First-principles data

CdZrF6 in Fm-3m, (001) surface, 8.4 Å film by r²SCAN+rVV10 -> specific surface energy 0.4 J/m²
MgLu2TiO6 (010) in P21/c, 11.1 Å slab by HSE06 -> specific surface energy 1.4 J/m²
CaMg2Cu4 in I4/mmm, (100) surface, 9.9 Å film by PBEsol -> specific surface energy 1.3 J/m²
ordered Si1.5Ge0.5C (100) in Pmn21, 9.3 Å slab by PET-OMat-S (machine-learned potential) -> specific surface energy 1.4 J/m²
BeGeSb2 (110) in I-42d, 6.2 Å slab by HSE06 (remark: doubtful: it includes the strain energy of another functional's geometry) -> specific surface energy 0.8 J/m²
Pb2CdTe3 (10-10) in P-3m1, 11.6 Å slab by PET-OMat-S (machine-learned potential) -> specific surface energy 0.2 J/m²
ScGaAl in Pnma, (001) surface, 7.9 Å film by PBEsol -> specific surface energy 1.5 J/m²
HfAuIn (11-20) in P-6m2, 4.7 Å slab by r²SCAN+rVV10 -> specific surface energy 1.4 J/m²
La2Pd4P3 (100) in I-4m2, 8.3 Å slab by PBEsol -> specific surface energy 1.5 J/m²
TaPt2 (110) in I4/mmm, 11.9 Å slab by AM05 (remark: doubtful: it includes the strain energy of another functional's geometry) -> specific surface energy 2.2 J/m²
Ta2RuPt (001) in C2/m, 14.5 Å slab by HSE06 (remark: doubtful: it includes the strain energy of another functional's geometry) -> specific surface energy 2.4 J/m²
InPd4Sb3 (010) in Imm2, 16.8 Å slab by r2SCAN -> specific surface energy 1.1 J/m²
ordered Sr0.5Ca1.5Ge (110) in Pmc21, 8.5 Å slab by HSE06 -> specific surface energy 0.7 J/m²
GdVO3 (001) in Pnma, 7.9 Å slab by PET-OMat-S (machine-learned potential) (remark: not the ground state) -> specific surface energy 1.3 J/m²
TeO2 in Ima2, (010) surface, 13.1 Å film by PBEsol -> specific surface energy 0.4 J/m²
Ag3BrI2 (010) in Imm2, 13.5 Å slab by r2SCAN -> specific surface energy 0.1 J/m²